## Hf3SnC in Pm-3m, no. 221
PBEsol results
formation enthalpy: -0.51 eV per atom

## Ga2Al3O8 in C2/m, no. 12
LDA results
formation enthalpy: -2.88 eV per atom

## Ca2SrHf2O7 in I4/mmm, no. 139
HSE06 results
formation enthalpy: -3.29 eV per atom

## PrNiSi in P4/nmm
SevenNet-0 (machine-learned potential) results
formation enthalpy: -0.69 eV per atom

## Mg4RhNi in P4/mmm, no. 123
r2SCAN results
formation enthalpy: -0.25 eV per atom

## HfTiMnIr in P4mm
MS-PBEl results
formation enthalpy: -0.67 eV per atom

## CaTiPt2Al in I-4m2, no. 119
PBEsol+SOC results
remark: doubtful: it includes the strain energy of another functional's geometry
formation enthalpy: -0.89 eV per atom

## beryllium selenide in P42/mnm, no. 136
r2SCAN+D3(BJ)-ATM results
formation enthalpy: -0.87 eV per atom